short-circuited CoSi2(111)/ZnO(0001)/CoSi2(111) capacitor with a wurtzite film and Si-terminated electrodes, 8 cation planes thick, fluorite-type CoSi2 strained to fit the film, abrupt single-domain model, planes counted from the interface that the polarization points away from
functional: r²SCAN+rVV10
remark: not checked against measurements; an electrode reconstructed
density of states at the Fermi level in cation plane 1: 0.013 per eV per cation
density of states at the Fermi level in cation plane 2: 0.0076 per eV per cation
density of states at the Fermi level in cation plane 3: 0.0063 per eV per cation
density of states at the Fermi level in cation plane 4: 0.0054 per eV per cation
density of states at the Fermi level in cation plane 5: 0.0042 per eV per cation
density of states at the Fermi level in cation plane 6: 0.0030 per eV per cation

a shorted capacitor of polar (Pca21) ZrO2 (001) between O-ended IrO2(100) electrodes, 8 cation planes thick, rutile IrO2 strained to fit the film, single domain, polarization counted from cubic fluorite, polarity named as it started, planes counted from the interface that the polarization points away from
functional: r²SCAN+rVV10
remark: not checked against measurements; the film didn't stay uniform, so its phase and any polarization are only the starting ones; an electrode reconstructed; an interface reacted
density of states at the Fermi level in cation plane 1: 0.033 per eV per cation
density of states at the Fermi level in cation plane 2: 0.0023 per eV per cation
density of states at the Fermi level in cation plane 3: 0.00019 per eV per cation
density of states at the Fermi level in cation plane 4: 1.6e-05 per eV per cation
density of states at the Fermi level in cation plane 5: 1.4e-05 per eV per cation
density of states at the Fermi level in cation plane 6: 0.00014 per eV per cation